Computed values

We ran PET-OMAD-S (machine-learned potential) on In3GaSb4 in P-43m, cubic and found that its bulk modulus is 42 GPa. Measurements on unstrained Si (diamond, Fd-3m) find a bulk modulus of 98 GPa. When hexagonal diamond Si (under biaxial strain of +3% in the (0001) plane) is calculated with DFT (PBEsol), the bulk modulus is 75 GPa. Measurements on unstrained SiC (cubic, F-43m) find a bulk modulus of 210 GPa (293 K, polycrystal average from single-crystal data). We ran DFT (PBEsol) on 3C-SiC in F-43m, cubic (uniaxial strain ∥ [001]: -1%) and found that its bulk modulus is 226 GPa. Experiment gives TaN (phase not stated) a bulk modulus of 288 GPa. When TaN in P6_3/mmc, hexagonal is calculated with DFT (PBEsol), the bulk modulus is 365 GPa. We ran EAM (force field) on AgAl5 in P2/m, monoclinic and found that its bulk modulus is 91 GPa. When Zn3CdO4 in Pm-3m is calculated with DFT (PBE), the bulk modulus is 153 GPa. We ran DFT (PBEsol) on NaYS2 in R-3m, rhombohedral (under 2 GPa) and found that its bulk modulus is 58 GPa. When MoSi2-type OsAl2 (under biaxial strain of +1% in the (110) plane) is calculated with DFT (PBEsol), the bulk modulus is 187 GPa. Experimentally, Sn (tetragonal, I41/amd) has a bulk modulus of 55.4 GPa (298 K). We ran PET-OMAD-S (machine-learned potential) on lonsdaleite-type Sn and found that its bulk modulus is 41 GPa. When InAl2N3 in I-4m2, tetragonal is calculated with DFT (PBEsol), the bulk modulus is 177 GPa. We ran PET-OMAD-S (machine-learned potential) on Ti3RuOs2 in P-3m1, trigonal and found that its bulk modulus is 224 GPa. We ran PET-OMAD-S (machine-learned potential) on NaZnP in P4/nmm and found that its bulk modulus is 46 GPa. We ran PET-OMAD-S (machine-learned potential) on Mg2AgPdSb2 in P-4m2, tetragonal and found that its bulk modulus is 69 GPa. We ran PET-OMAD-S (machine-learned potential) on ZrPd2Si2 in I4/mmm, tetragonal and found that its bulk modulus is 167 GPa. We ran PET-OMAD-S (machine-learned potential) on LiBaSb in P6_3/mmc, hexagonal and found that its bulk modulus is 31 GPa. We ran DFT (PBEsol) on AlBN2 in P-4m2, tetragonal (under biaxial strain of +1.5% in the (001) plane) and found that its bulk modulus is 249 GPa.